Within DFT (PBEsol), YSc3Al4Si4 (Cm) is found to have a density of states within about 0.4 eV of the Fermi energy of 0.340 states/eV per atom, a G_VRH of 65.82 GPa, a VRH Young's modulus of 162.0 GPa, a Poisson's ratio (Voigt–Reuss–Hill average) of 0.231, a polycrystalline longitudinal sound velocity of 7.319 km/s and a polycrystalline transverse sound velocity of 4.331 km/s.

Sr3Ag2Sn2P4 (P-3m1) was studied in rMS-RPBEl, where its density of states within about 0.4 eV of the Fermi energy equals 0.262 states/eV per atom.

Within DFT-LDA, TiNiGa (P-62m) is found to have a density of states within about 0.4 eV of the Fermi energy of 0.641 states/eV per atom.

Y6Zn4GaSn (C2/m) was studied in BEEF-vdW, where its density of states within about 0.4 eV of the Fermi energy equals 0.723 states/eV per atom.

W3SnS6Se2 (P3m1) was studied in r2SCAN+D3(BJ), where its density of states within about 0.4 eV of the Fermi energy equals 0.058 states/eV per atom.

Within mBEEF, beta-Nb2C (P-31m) is found to have a density of states within about 0.4 eV of the Fermi energy of 0.451 states/eV per atom.

Within DFT (PBEsol), HfPtGa2 (Cmcm) is found to have a density of states within about 0.4 eV of the Fermi energy of 0.366 states/eV per atom, a G_VRH of 60.72 GPa, a VRH Young's modulus of 161.9 GPa, a highest zone-center phonon frequency of the computed cell of 251.2 cm^-1, a Poisson's ratio (Voigt–Reuss–Hill average) of 0.333 and a polycrystalline longitudinal sound velocity of 4.316 km/s.

Ni2PtFe (P4/mmm) was studied in r2SCAN meta-GGA, where its density of states within about 0.4 eV of the Fermi energy equals 0.600 states/eV per atom, its spin polarization P close to the Fermi level equals -59.36 %, its highest zone-center phonon frequency of the computed cell equals 273.1 cm^-1, its largest atomic spin magnetic moment equals 3.374 μB and its mixing energy relative to Ni3Fe and Pt3Fe in the Pm-3m structure equals -59.04 meV/atom.

Within DFT (PBEsol), RuPb2 (I4/mcm) is found to have a density of states within about 0.4 eV of the Fermi energy of 0.871 states/eV per atom, a G_VRH of 46.84 GPa, a VRH Young's modulus of 122.6 GPa, a C11 of 176.3 GPa, a C12 of 67.26 GPa and a C13 of 79.86 GPa.

Y6Co4NiPd (I4/mmm) (uniaxial strain ∥ [100]: -1.2%) was studied in r2SCAN meta-GGA, where its density of states within about 0.4 eV of the Fermi energy equals 0.451 states/eV per atom, its spin polarization P close to the Fermi level equals 21.62 %, its largest atomic spin magnetic moment equals 1.356 μB, its E_strained − E_unstrained equals 1.067 meV/atom and its uniaxial tensile stress (negative in compression) equals -1.467 GPa.

Nb2PtCu (C2/m) was studied in DFT (PBEsol), where its density of states within about 0.4 eV of the Fermi energy equals 0.712 states/eV per atom and its highest zone-center phonon frequency of the computed cell equals 260.7 cm^-1.

Nb3Ru6InGa2 (Immm) was studied in r2SCAN meta-GGA, where its density of states within about 0.4 eV of the Fermi energy equals 0.135 states/eV per atom, its highest zone-center phonon frequency of the computed cell equals 247.1 cm^-1 and its mixing energy relative to NbRu2Ga and NbRu2In in the Fm-3m structure equals 9.196 meV/atom.

DyPtSb (F-43m) was studied in optB86b-vdW+U, where its density of states within about 0.4 eV of the Fermi energy equals 1.445 states/eV per atom, its spin polarization P close to the Fermi level equals -93.08 % and its largest atomic spin magnetic moment equals 4.868 μB.

NbNi2Si2 (Fmmm) was studied in r2SCAN meta-GGA, where its density of states within about 0.4 eV of the Fermi energy equals 0.542 states/eV per atom.

Within mBEEF, WTiMo2Te8 (Pmm2) (at 0.5 GPa) is found to have a density of states within about 0.4 eV of the Fermi energy of 0.452 states/eV per atom.

Within DFT-LDA, La6AsP3Se2 (C2) (biaxial ε_∥ = +2.4%, (100) plane) is found to have a density of states within about 0.4 eV of the Fermi energy of 0.309 states/eV per atom, an E_strained − E_unstrained of 11.86 meV/atom and an average of the two in-plane principal stresses (tension taken as positive) of 2.878 GPa.

ordered ZrTaSi0.75Ge0.25 (I4mm) was studied in r2SCAN+rVV10, where its density of states within about 0.4 eV of the Fermi energy equals 0.429 states/eV per atom.

Within PBEsol+D3(BJ), ordered Cu2GeSe0.5S0.5Te2 (Cm) is found to have a density of states within about 0.4 eV of the Fermi energy of 0.307 states/eV per atom.

In2Al4N3Sb3 (P3m1) was studied in r2SCAN+SOC, where its density of states within about 0.4 eV of the Fermi energy equals 0.168 states/eV per atom.

Ni8Al3B (P422) was studied in DFT-LDA, where its density of states within about 0.4 eV of the Fermi energy equals 0.678 states/eV per atom.

Within HISS, PtAu2Zn (Cmm2) is found to have a density of states within about 0.4 eV of the Fermi energy of 0.226 states/eV per atom.

VMo3S2Se6 (P3m1) was studied in rVV10, where its density of states within about 0.4 eV of the Fermi energy equals 0.142 states/eV per atom, its spin polarization P close to the Fermi level equals -25.41 %, its G_VRH equals 29.43 GPa, its VRH Young's modulus equals 73.84 GPa, its C11 equals 163.0 GPa and its C12 equals 45.37 GPa.

VWMo2Si8 (Pmmm) was studied in HSEsol, where its density of states within about 0.4 eV of the Fermi energy equals 0.208 states/eV per atom.

AgNi2Ga (P4/mmm) was studied in HSE06 hybrid DFT, where its density of states within about 0.4 eV of the Fermi energy equals 0.228 states/eV per atom.